Simulation summary

Formula & Case & Theory & Remark & ¹¹⁵In NMR quadrupolar coupling parameter C_Q [MHz] \\
\hline
low-density non-crystalline InGaZnO4 (mass density 5.53 g/cm³) & In atom (bonded to 4 O; 3.54 Å from the defect) at an O vacancy (charge 0; the missing O was bonded to 1 In, 1 Ga and 2 Zn; nearest metals Ga at 1.6 Å, Zn at 1.8 Å, In at 2.2 Å, Zn at 2.6 Å and Ga at 3.5 Å) & LAK on r2SCAN geometries & such values missed their lab check, which had only other elements; a learned potential made the glass & -178 \\